At the WC level, LaSi2Ge2 in P-3m1, #164 shows a density of electronic states g(E) within roughly 0.2 eV on either side of the Fermi level of 0.550 states/eV per atom. At the TPSS level, CaZn2Sb2 in P-3m1, #164 (at 6 GPa) shows a density of electronic states g(E) within roughly 0.2 eV on either side of the Fermi level of 0.040 states/eV per atom. At the r2SCAN level, TaMo2 in I4/mmm, #139 shows a density of electronic states g(E) within roughly 0.2 eV on either side of the Fermi level of 0.403 states/eV per atom, an average Fermi velocity of 8.135 10⁵ m/s, a modulus of rigidity (Hill average) of 115.3 GPa, an isotropic Young's modulus in the Voigt–Reuss–Hill (VRH) scheme of 300.2 GPa, an elastic tensor component C11 of 452.3 GPa and an elastic tensor component C12 of 152.8 GPa. At the PBEsol level, ordered Hf0.25Ti0.75N in Cmmm, #65 shows a density of electronic states g(E) within roughly 0.2 eV on either side of the Fermi level of 0.419 states/eV per atom.